{"formula": "hexagonal 2H-WSe₂ (P63/mmc) with W sites 4.17% occupied by Zr (6.7×10²⁰ dopants/cm³)", "case": "bulk layered structure, periodically repeated neutral impurities, r2SCAN+rVV10 lattice of the pure host, spin-orbit coupling not included", "xc": "TASK on r2SCAN+rVV10 geometries", "remark": "not checked against measurements; its carriers are neither clearly free nor bound", "shift of the conduction band edge on doping (aligned at the host's cores) [eV]": 0.041, "spectral weight kept by the conduction band edge [%]": 95, "share of the conduction band edge on Zr [%]": 0.4}
{"formula": "Mo diffusion along the Σ3 (111)[1-10] symmetric tilt grain boundary in fcc Rh", "xc": "RPBE", "remark": "the same calculation in r2SCAN missed its lab check", "energy of the substitutional Mo above the most stable state of Mo there [eV]": 0.00, "energy of the pair of substitutional Mo and a vacancy on Rh sites above the most stable state of Mo there [eV]": 1.38}
{"formula": "monoclinic (P21/c) Hf0.5Zr0.5O2 with Al on 3.12% of the cation sites and H on 1.56% of the anion sites", "case": "stress-free, one quasi-random Zr16Hf15AlO63H cell", "xc": "r2SCAN+rVV10", "mean Born effective charge of Al [e]": 3.38, "mean Born effective charge of Hf [e]": 5.15, "mean Born effective charge of Zr [e]": 5.23, "mean Born effective charge of O [e]": -2.59, "mean Born effective charge of H [e]": -0.89}
{"formula": "bixbyite indium oxide", "case": "oxygen-site nitrogen neighboring a vacant indium site, indium site having 6 oxygen neighbours, mean distance 2.19 Å, excess of spin-up over spin-down worth 0 μB at charge +2 and 1 μB at charge +1", "xc": "DD-r2SCAN + one-dimensional multiphonon theory with HSE06 coupling", "remark": "it has rearranged away from the named sites; one charge is never the lowest (negative U); from an extrapolated curve; other routes probably dominate; such values missed their lab check badly, and real capture can be far faster", "direct multiphonon capture cross-section at 300 K (electron capture at charge +2) [cm²]": 1.1e-15}